Computed values

Ca8Mg2Rh (space group C2/m); DFT-r2SCAN; electronic density of states at the Fermi level N(EF): 0.85 per eV per atom
Sr2Pt5Si3 (space group Ibam); DFT-r2SCAN; electronic density of states at the Fermi level N(EF): 0.36 per eV per atom
In2Ga3Sn2 intermetallic (space group P-1); DFT-r2SCAN; electronic density of states at the Fermi level N(EF): 0.34 per eV per atom
PdAsTe4 (space group P2/m); r2SCAN+rVV10; electronic density of states at the Fermi level N(EF): 0.53 per eV per atom
ScHfP2 (scandium hafnium phosphide) (space group I41/amd); DFT-r2SCAN; electronic density of states at the Fermi level N(EF): 0.34 per eV per atom
Pd6BiSe2 (palladium bismuth selenide) (space group I4mm); DFT-r2SCAN; electronic density of states at the Fermi level N(EF): 0.64 per eV per atom
Ba6ON2F3 (space group C2/m); DFT-r2SCAN; electronic density of states at the Fermi level N(EF): 0.20 per eV per atom
Ti2Ni2PdPtAl2 (space group P-4m2); DFT-r2SCAN; electronic density of states at the Fermi level N(EF): 0.81 per eV per atom